La2MgO4 (space group Cmce, no. 64) / DFT-HSE06 / computed direct band gap 4.67 eV / computed band gap including spin-orbit coupling 4.65 eV